Calculated properties

Calculations on Mg2GeSi2O8 (C2/m) with r²SCAN yield a heat of formation of -2.7 eV atom⁻¹.
With PET-OMat-S (machine-learned potential), we obtain for Sr₂CaYMg₈Pt₄ (Cm) a heat of formation of -0.6 eV atom⁻¹.